Simulation summary

According to HSE06 on r²SCAN geometries, an In atom (bonded to 5 O at 2.13 to 2.16 Å) in amorphous In-Ga-Zn oxide (In:Ga:Zn = 2:1:2) (defect-free, quenched sample 6) (remark: such values missed their lab check, which had only other elements; a learned potential made the glass) has a ¹¹⁵In nuclear quadrupole coupling constant (C_Q) of -195 MHz.

According to HSE06 on r²SCAN geometries, an In atom (neighbours O at 2.11, 2.13, 2.17, 2.20, 2.28 and 2.44 Å; nearest metal Zn at 3.05 Å; 2.27 Å from the defect) at an O vacancy (charge +2; the missing O was bonded to 2 In and 2 Zn; nearest metals Zn at 2.1 Å, In at 2.2 Å, In at 2.3 Å, Zn at 2.5 Å and Ga at 2.7 Å) in a-InGaZnO4 (cooling rate 3 K/ps) (remark: such values missed their lab check, which had only other elements; a learned potential made the glass; includes a lasting rearrangement of the glass; the sign means little, as η is near 1) has a ¹¹⁵In nuclear quadrupole coupling constant (C_Q) of 142 MHz and a quadrupole asymmetry parameter η of 0.94.

At the LAK on r²SCAN geometries level, an In atom (neighbours O at 2.06, 2.12, 2.20 and 2.21 Å; H at 1.79 Å; nearest metal Zn at 3.25 Å; 1.79 Å from the defect) at an O vacancy holding one H (charge +1; as H on metal; the missing O was bonded to 4 In; nearest metals In at 2.1 Å, In at 2.2 Å, In at 2.4 Å, In at 2.8 Å and Zn at 3.7 Å) in amorphous In-Zn oxide (In:Zn = 2:1) (remark: such values missed their lab check, which had only other elements; a learned potential made the glass; the structure isn't a minimum in HSE06) shows a ¹¹⁵In nuclear quadrupole coupling constant (C_Q) of -232 MHz and a quadrupole asymmetry parameter η of 0.13.

According to DFT (r2SCAN), an In atom (bonded to 5 O; to 4 O without the defect; 2.48 Å from the defect) at an O vacancy holding two H (charge +2; as one H on metal and a hydroxyl; the missing O was bonded to 4 In; nearest metals In at 2.1 Å, In at 2.3 Å, In at 2.5 Å, In at 2.6 Å and Ga at 3.3 Å) in amorphous 4:1:1 indium-gallium-zinc oxide (remark: such values missed their lab check, which had only other elements; a learned potential made the glass) has a ¹¹⁵In nuclear quadrupole coupling constant (C_Q) of 295 MHz and a quadrupole asymmetry parameter η of 0.50.

According to DFT (r2SCAN), an In atom (bonded to 5 O; to 6 O without the defect; 2.30 Å from the defect) at interstitial H (charge -1; as a hydroxyl; nearest metals Ga at 2.3 Å, In at 2.3 Å, In at 2.6 Å, In at 2.9 Å and Ga at 2.9 Å) in amorphous In-Ga-Zn oxide (In:Ga:Zn = 3:2:1) (remark: such values missed their lab check, which had only other elements; a learned potential made the glass; it may ionize in a larger cell; metals trap two of the electrons, and in HSE06 such forms are almost never as stable as charge +1) has a ¹¹⁵In nuclear quadrupole coupling constant (C_Q) of -213 MHz and a quadrupole asymmetry parameter η of 0.27.

According to DFT (r2SCAN), an In atom (bonded to 6 O at 2.09 to 2.35 Å) in amorphous indium gallium oxide with an atomic In:Ga ratio of 1:1 (quenched sample no. 7, free of defects) (remark: such values missed their lab check, which had only other elements; a learned potential made the glass) has a ¹¹⁵In nuclear quadrupole coupling constant (C_Q) of -198 MHz and a quadrupole asymmetry parameter η of 0.19.

At the DFT (r2SCAN) level, an In atom (bonded to 5 O; to 6 O without the defect; 2.73 Å from the defect) at an O vacancy (charge +2; the missing O was bonded to 3 In and 1 Zn; nearest metals In at 2.0 Å, Zn at 2.3 Å, In at 2.4 Å, In at 2.7 Å and In at 3.5 Å) in amorphous indium zinc oxide with an atomic In:Zn ratio of 1:3 (remark: such values missed their lab check, which had only other elements; a learned potential made the glass; includes a lasting rearrangement of the glass; the sign means little, as η is near 1) shows a ¹¹⁵In nuclear quadrupole coupling constant (C_Q) of 180 MHz and a quadrupole asymmetry parameter η of 0.98.

At the DFT (r2SCAN) level, an In atom (bonded to 6 O at 2.11 to 2.36 Å) in amorphous 5:1:6 indium-gallium-zinc oxide (quenched sample no. 7, free of defects) (remark: such values missed their lab check, which had only other elements; a learned potential made the glass; the sign means little, as η is near 1) shows a ¹¹⁵In nuclear quadrupole coupling constant (C_Q) of 169 MHz and a quadrupole asymmetry parameter η of 0.90.

According to DFT (r2SCAN), an In atom (bonded to 5 O; to 6 O without the defect; 3.93 Å from the defect) at an O vacancy (charge +2; the missing O was bonded to 4 In; nearest metals In at 2.1 Å, In at 2.3 Å, In at 2.6 Å, In at 2.7 Å and In at 3.3 Å) in In2O3 in the amorphous phase (remark: such values missed their lab check, which had only other elements; a learned potential made the glass) has a ¹¹⁵In nuclear quadrupole coupling constant (C_Q) of 246 MHz and a quadrupole asymmetry parameter η of 0.81.

According to LAK on r²SCAN geometries, an In atom (bonded to 6 O; to 5 O without the defect; 3.45 Å from the defect) at an O vacancy with one H 2.8 Å away (charge -1; as H on metal; the missing O was bonded to 2 In and 2 Ga; the metals nearest to the vacant site are In at 1.8 Å, Ga at 1.9 Å, In at 2.2 Å, Ga at 2.5 Å and Ga at 3.6 Å) in amorphous indium gallium oxide with an atomic In:Ga ratio of 2:1 (remark: such values missed their lab check, which had only other elements; a learned potential made the glass; metals trap two of the electrons, and in HSE06 such forms are almost never as stable as charge +1; includes a lasting rearrangement of the glass) has a ¹¹⁵In nuclear quadrupole coupling constant (C_Q) of -204 MHz.

According to DFT (r2SCAN), an In atom (bonded to 6 O; 3.94 Å from the defect) at interstitial H (charge -1; as a hydroxyl; nearest metals Zn at 2.4 Å, Zn at 2.4 Å, In at 2.6 Å, In at 2.7 Å and Zn at 2.7 Å) in amorphous indium zinc oxide with an atomic In:Zn ratio of 1:2 (remark: such values missed their lab check, which had only other elements; a learned potential made the glass; it may ionize in a larger cell; metals trap two of the electrons, and in HSE06 such forms are almost never as stable as charge +1; includes a lasting rearrangement of the glass) has a ¹¹⁵In nuclear quadrupole coupling constant (C_Q) of 167 MHz and a quadrupole asymmetry parameter η of 0.30.

According to DFT (r2SCAN), an In atom (bonded to 6 O at 2.14 to 2.21 Å) in amorphous 2:3:1 indium-gallium-zinc oxide (quenched sample no. 7, free of defects) (remark: such values missed their lab check, which had only other elements; a learned potential made the glass) has a ¹¹⁵In nuclear quadrupole coupling constant (C_Q) of 90 MHz and a quadrupole asymmetry parameter η of 0.66.

At the DFT (r2SCAN) level, an In atom (bonded to 7 O at 2.18 to 2.58 Å) in amorphous In-Ga oxide (In:Ga = 3:1) (defect-free, quenched sample 7) (remark: such values missed their lab check, which had only other elements; a learned potential made the glass) shows a ¹¹⁵In nuclear quadrupole coupling constant (C_Q) of 122 MHz and a quadrupole asymmetry parameter η of 0.29.

According to LAK on r²SCAN geometries, an In atom (bonded to 5 O; 2.47 Å from the defect) at interstitial H (charge -1; as H on metal; nearest metals In at 1.7 Å, In at 2.5 Å, In at 3.1 Å, In at 3.3 Å and In at 3.4 Å) in amorphous In-Zn oxide (In:Zn = 5:1) (remark: such values missed their lab check, which had only other elements; a learned potential made the glass; usually not the lowest form at this charge; includes a lasting rearrangement of the glass) has a ¹¹⁵In nuclear quadrupole coupling constant (C_Q) of -197 MHz.

According to LAK on r²SCAN geometries, an In atom (bonded to 6 O; 3.97 Å from the defect) at an O vacancy (charge +2; the missing O was bonded to 2 Ga and 1 Zn; nearest metals Ga at 2.0 Å, Zn at 2.5 Å, Zn at 3.1 Å, Ga at 3.2 Å and Zn at 3.4 Å) in amorphous 1:3:6 indium-gallium-zinc oxide (remark: such values missed their lab check, which had only other elements; a learned potential made the glass; includes a lasting rearrangement of the glass) has a ¹¹⁵In nuclear quadrupole coupling constant (C_Q) of 152 MHz.

According to HSE06 on r²SCAN geometries, an In atom (bonded to 5 O; 2.14 Å from the defect) at an O vacancy (charge +2; the missing O was bonded to 2 In, 1 Ga and 1 Zn; nearest metals In at 2.1 Å, Ga at 2.4 Å, In at 2.7 Å, Zn at 2.7 Å and In at 3.5 Å) in amorphous 2:1:1 indium-gallium-zinc oxide (remark: such values missed their lab check, which had only other elements; a learned potential made the glass) has a ¹¹⁵In nuclear quadrupole coupling constant (C_Q) of 149 MHz.

At the HSE06 on r²SCAN geometries level, an In atom (bonded to 6 O; 3.30 Å from the defect) at interstitial H (charge -1; as H on metal; nearest metals Ga at 1.6 Å, In at 1.9 Å, Zn at 2.7 Å, Zn at 3.0 Å and Ga at 3.2 Å) in amorphous 2:1:3 indium-gallium-zinc oxide (remark: such values missed their lab check, which had only other elements; a learned potential made the glass; usually not the lowest form at this charge) shows a ¹¹⁵In nuclear quadrupole coupling constant (C_Q) of 240 MHz.

According to LAK on r²SCAN geometries, an In atom (bonded to 5 O; 3.04 Å from the defect) at interstitial H (charge -1; as a hydroxyl; nearest metals Ga at 2.4 Å, Ga at 2.6 Å, In at 2.6 Å, Ga at 2.7 Å and In at 3.0 Å) in amorphous indium gallium oxide with an atomic In:Ga ratio of 1:2 (remark: such values missed their lab check, which had only other elements; a learned potential made the glass; metals trap two of the electrons, and in HSE06 such forms are almost never as stable as charge +1; the sign means little, as η is near 1) has a ¹¹⁵In nuclear quadrupole coupling constant (C_Q) of -331 MHz.

According to DFT (r2SCAN), an In atom (bonded to 6 O; 3.93 Å from the defect) at an O vacancy with one H 2.3 Å away (charge -1; as H on metal; the missing O was bonded to 1 In and 3 Zn; the metals nearest to the vacant site are In at 1.5 Å, Zn at 1.7 Å, Zn at 1.9 Å, Zn at 2.4 Å and Zn at 3.4 Å) in amorphous indium zinc oxide with an atomic In:Zn ratio of 1:1 (remark: such values missed their lab check, which had only other elements; a learned potential made the glass; it may ionize in a larger cell; metals trap two of the electrons, and in HSE06 such forms are almost never as stable as charge +1) has a ¹¹⁵In nuclear quadrupole coupling constant (C_Q) of 106 MHz and a quadrupole asymmetry parameter η of 0.88.

At the DFT (r2SCAN) level, an In atom (bonded to 5 O at 2.06 to 2.31 Å) in amorphous 10:1:1 indium-gallium-zinc oxide (quenched sample no. 7, free of defects) (remark: such values missed their lab check, which had only other elements; a learned potential made the glass; the sign means little, as η is near 1) shows a ¹¹⁵In nuclear quadrupole coupling constant (C_Q) of 133 MHz and a quadrupole asymmetry parameter η of 0.94.

At the DFT (r2SCAN) level, an In atom (bonded to 6 O; 2.88 Å from the defect) at an O vacancy holding two H (charge +2; as one H on metal and a hydroxyl; the missing O was bonded to 2 In and 2 Zn; nearest metals In at 1.9 Å, Zn at 2.1 Å, Zn at 2.2 Å, In at 2.6 Å and Zn at 3.7 Å) in amorphous 5:1:3 indium-gallium-zinc oxide (remark: such values missed their lab check, which had only other elements; a learned potential made the glass; the sign means little, as η is near 1) shows a ¹¹⁵In nuclear quadrupole coupling constant (C_Q) of -165 MHz and a quadrupole asymmetry parameter η of 0.99.

At the LAK on r²SCAN geometries level, an In atom (bonded to 5 O; 3.03 Å from the defect) at an O vacancy (charge 0; the missing O was bonded to 1 In and 2 Zn; nearest metals Zn at 1.6 Å, Zn at 1.6 Å, In at 2.1 Å, Zn at 2.8 Å and In at 3.0 Å) in amorphous 1:1:2 indium-gallium-zinc oxide (remark: such values missed their lab check, which had only other elements; a learned potential made the glass) shows a ¹¹⁵In nuclear quadrupole coupling constant (C_Q) of 190 MHz.

According to HSE06 on r²SCAN geometries, an In atom (bonded to 5 O; 3.95 Å from the defect) at an O vacancy (charge +2; the missing O was bonded to 4 In; nearest metals In at 2.2 Å, In at 2.4 Å, In at 2.5 Å, In at 2.8 Å and Zn at 3.3 Å) in amorphous 3:1:1 indium-gallium-zinc oxide (remark: such values missed their lab check, which had only other elements; a learned potential made the glass; includes a lasting rearrangement of the glass) has a ¹¹⁵In nuclear quadrupole coupling constant (C_Q) of -356 MHz.

At the DFT (r2SCAN) level, an In atom (neighbours O at 2.04, 2.15, 2.18 and 2.18 Å; H at 1.80 Å; nearest metal Zn at 2.85 Å; 1.8 Å from the defect) at interstitial H (charge -1; as H on metal; nearest metals In at 1.8 Å, Ga at 2.2 Å, Ga at 2.5 Å, Ga at 2.7 Å and In at 2.8 Å) in amorphous 1:4:1 indium-gallium-zinc oxide (remark: such values missed their lab check, which had only other elements; a learned potential made the glass; usually not the lowest form at this charge; includes a lasting rearrangement of the glass) shows a ¹¹⁵In nuclear quadrupole coupling constant (C_Q) of -95 MHz and a quadrupole asymmetry parameter η of 0.35.